DFT results

Calculations on a Cl atom (in Cl4W; bonded to W, and to Ru of the surface) of reacted WCl6 (split into Cl4W (on O and Ru) and 2 × Cl (on Ru)) on Ru(0001) surface with a 1/4 ML p(2×2) oxygen adlayer in hcp hollow sites (coverage 0.99 × 10¹⁴ cm⁻²) with r2SCAN+rVV10 (remark: other products may be lower) yield a bond length Cl-W of 2.34 Å, a bond length Cl-Ru (to the surface) of 2.41 Å and a height above the adsorbate-free surface's top heavy atom of 1.3 Å.